DFT results

PBEsol predicts that ordered In0.5Ga0.5P0.5Sb0.5 in P3m1, No. 156 (-0.5% (0001) biaxial strain) has a calculated band gap of 0.00 eV.